DFT results

Calculations on GeI2O6F2 (P21) with r2SCAN+rVV10 yield a mean Bader basin volume (Ge) of 5.8 Å³, a mean Bader basin volume (I) of 15.0 Å³, a mean Bader basin volume (O) of 14.1 Å³ and a mean Bader basin volume (F) of 12.7 Å³.